Calculated properties

When TlGaSSe [P3m1] (under uniaxial strain of +0.75% in the [1-100] direction) is calculated with r2SCAN+D3(BJ), the energy relative to the unstrained structure is 0.282 meV/atom and the stress along the uniaxial loading direction (positive for tension) is 0.477 GPa. We ran PET-MAD-S 1.6 (machine-learned potential) on ZnSnP14 [Pnma] (+1.5% uniaxial strain along [010]) and found that its energy relative to the unstrained structure is 2.058 meV/atom and its stress along the uniaxial loading direction (positive for tension) is 2.125 GPa. When TaAs$_{2}$ [C2/m] (biaxial ε$_{∥}$ = +2%, (001) plane) is calculated with r²SCAN, the energy relative to the unstrained structure is 13.06 meV/atom and the ⟨σ$_{∥}$⟩ (tension positive) is 5.623 GPa. We ran r²SCAN on In$_{4}$Te$_{3}$ [Pnnm] (biaxial ε$_{∥}$ = -1.5%, (100) plane) and found that its energy relative to the unstrained structure is 3.233 meV/atom and its ⟨σ$_{∥}$⟩ (tension positive) is -1.032 GPa. We ran r2SCAN+D3(BJ) on C10H10Br4N2Pt [C2/m] (+3% shear strain between [001] and [010]) and found that its energy relative to the unstrained structure is 0.015 meV/atom and its σ$_{shear}$ is 0.010 GPa. We ran BKS (force field) on SiO$_{2}$ [P2$_{1}$2$_{1}$2$_{1}$] (biaxial ε$_{∥}$ = +2%, (010) plane) and found that its energy relative to the unstrained structure is 1.648 meV/atom and its ⟨σ$_{∥}$⟩ (tension positive) is 0.950 GPa. We ran MACE-MPA-0 (machine-learned potential) on Ti$_{3}$Rh$_{2}$Cu$_{2}$Al [Pmm2] (biaxial ε$_{∥}$ = +0.8%, (001) plane) and found that its energy relative to the unstrained structure is 0.743 meV/atom and its ⟨σ$_{∥}$⟩ (tension positive) is 1.019 GPa. We ran r²SCAN on KLiCrO$_{4}$ [I-4] (biaxial ε$_{∥}$ = -1%, (001) plane) and found that its energy relative to the unstrained structure is 0.462 meV/atom and its ⟨σ$_{∥}$⟩ (tension positive) is -0.297 GPa. We ran GGA-PBEsol on CaPdPO6 [P312] (-3.6% biaxial strain in the (0001) plane) and found that its energy relative to the unstrained structure is 33.51 meV/atom and its ⟨σ$_{∥}$⟩ (tension positive) is -13.48 GPa. We ran PET-MAD-S 1.6 (machine-learned potential) on In$_{2}$Al$_{2}$BP$_{5}$ [Cm] (+2.4% equibiaxial strain in (010), other strain components zero) and found that its energy relative to the unstrained structure is 15.02 meV/atom and its ⟨σ$_{∥}$⟩ (tension positive) is 4.684 GPa. We ran PET-OMAD-S (machine-learned potential) on Ag$_{2}$HgSiS$_{3}$Te [Cm] (biaxial ε$_{∥}$ = +2%, (010) plane) and found that its energy relative to the unstrained structure is 5.048 meV/atom and its ⟨σ$_{∥}$⟩ (tension positive) is 1.735 GPa. We ran GGA-PBEsol on BaPdGa$_{6}$ [P4/mmm] (+2% equibiaxial strain in (001), other strain components zero) and found that its energy relative to the unstrained structure is 7.035 meV/atom and its ⟨σ$_{∥}$⟩ (tension positive) is 2.803 GPa. When Ruddlesden-Popper Ba2ZrO4 [I4/mmm] (+3% shear strain between [001] and [100]) is calculated with GGA-PBEsol, the energy relative to the unstrained structure is 2.095 meV/atom and the σ$_{shear}$ is 1.341 GPa. When YAuO$_{2}$ [P6$_{3}$/mmc] (biaxial ε$_{∥}$ = +0.5%, (0001) plane) is calculated with CHGNet 0.3.0+D3(BJ) (machine-learned potential), the energy relative to the unstrained structure is 0.310 meV/atom and the ⟨σ$_{∥}$⟩ (tension positive) is 0.603 GPa. We ran MACE-MPA-0 (machine-learned potential) on FeCo$_{6}$Ga$_{3}$ [P2$_{1}$/m] (under uniaxial strain of +1.5% in the [100] direction) and found that its energy relative to the unstrained structure is 1.677 meV/atom and its stress along the uniaxial loading direction (positive for tension) is 2.999 GPa. When CaMgSb [I4/mmm] (under uniaxial strain of -3% in the [001] direction) is calculated with PET-OMat-S (machine-learned potential), the energy relative to the unstrained structure is 6.936 meV/atom and the stress along the uniaxial loading direction (positive for tension) is -2.808 GPa. When hexagonal La$_{2}$O$_{3}$ [P-3m1] (biaxial ε$_{∥}$ = +2%, (11-20) plane) is calculated with GGA-PBEsol, the energy relative to the unstrained structure is 5.621 meV/atom and the ⟨σ$_{∥}$⟩ (tension positive) is 2.965 GPa. We ran PET-OMat-S (machine-learned potential) on Pt$_{6}$ZnSb [P4/mmm] (biaxial ε$_{∥}$ = -2.4%, (001) plane) and found that its energy relative to the unstrained structure is 13.24 meV/atom and its ⟨σ$_{∥}$⟩ (tension positive) is -5.942 GPa. When UNi$_{4}$Al [F-43m] (biaxial ε$_{∥}$ = +2%, (001) plane) is calculated with GGA-PBEsol, the energy relative to the unstrained structure is 7.032 meV/atom and the ⟨σ$_{∥}$⟩ (tension positive) is 4.146 GPa. When Tl$_{2}$NbO$_{3}$F [I4mm] (under uniaxial strain of -1.5% in the [100] direction) is calculated with PET-OMat-S (machine-learned potential), the energy relative to the unstrained structure is 1.633 meV/atom and the stress along the uniaxial loading direction (positive for tension) is -1.928 GPa. We ran GGA-PBEsol on K$_{2}$Sn$_{4}$SeS$_{7}$ [P1] (+3% equibiaxial strain in (010), other strain components zero) and found that its energy relative to the unstrained structure is 6.108 meV/atom and its ⟨σ$_{∥}$⟩ (tension positive) is 1.180 GPa. When Ga$_{6}$AlN$_{2}$As$_{5}$ [Cm] (under uniaxial strain of -3.6% in the [010] direction) is calculated with r²SCAN, the energy relative to the unstrained structure is 11.43 meV/atom and the stress along the uniaxial loading direction (positive for tension) is -5.510 GPa. When C$_{4}$Cl$_{4}$S$_{3}$ [P-1] (+1.5% equibiaxial strain in (001), other strain components zero) is calculated with r2SCAN+rVV10, the energy relative to the unstrained structure is 0.759 meV/atom and the ⟨σ$_{∥}$⟩ (tension positive) is 0.379 GPa. When rock-salt KBr ([111] axis strained by +3%, remaining dimensions unchanged) is calculated with GGA-PBEsol, the energy relative to the unstrained structure is 1.984 meV/atom and the stress along the uniaxial loading direction (positive for tension) is 0.647 GPa.